Calculated properties

HISS run on Sc3N2 (P-3m1) finished: DOS within ~0.4 eV of E_F = 0.306 states/eV per atom
r²SCAN run on ZnAu3 (R-3m), point defect Pt(Au) (next to 9 Au and 3 Zn), 3.7% Pt doping finished: DOS within ~0.4 eV of E_F = 0.267 states/eV per atom